Computed values

| formula | system | functional | remark | isotropic component of the ¹⁷⁷Hf hyperfine tensor [MHz] | dipolar ¹⁷⁷Hf hyperfine coupling constant T (A∥ = a_iso + 2T) [MHz] |
|---|---|---|---|---|---|
| m-hafnium oxide | O_i–Nb_Hf center, charge 0, spin 1/2, about C1 symmetry, nucleus: Hf with 7 O at 2.05 to 2.26 Å, 3.12 Å from the atom with the most spin | PBEsol on HSE06 geometries | this charge is never the stable one; the isotropic part lacks core polarization | -9.14 | -0.31 |